At the r²SCAN level, tetragonal ZnPt5Pd2 [No. 139] shows a formation energy of -0.22 eV/atom.
At the r²SCAN+U level, triclinic Ca16GeV15O48 [No. 2] shows a formation energy of -2.92 eV/atom.
According to r²SCAN, rhombohedral BiTmBa2O6 [No. 148] has a formation energy of -2.72 eV/atom.
At the r²SCAN level, tetragonal Bi2GaIn [No. 122] shows a formation energy of -0.05 eV/atom.
At the r²SCAN level, rhombohedral Al3O3N [No. 166] shows a formation energy of -2.77 eV/atom.
According to HSE06, Pb4Zr3TiO12 [I4mm] has a formation energy of -2.48 eV/atom.
According to r²SCAN, La4Rh3 [I-43d] has a formation energy of -0.74 eV/atom.
At the HSE06 level, monoclinic Mo8Zr7GaO32 [No. 5] shows a formation energy of -2.54 eV/atom.